{"compound": "orthorhombic Ca₃MgO₄", "space_group": "Cmmm", "system": "vanadium incorporated on the magnesium sublattice", "method": "r2SCAN with HSE06 band edges", "remark": "Its formation energy is below zero at every Fermi level, so either the crystal takes up this defect in bulk, or a competing phase that would limit it isn't listed", "emission linewidth at 300 K for hole capture by the 0 charge state [eV]": 0.70}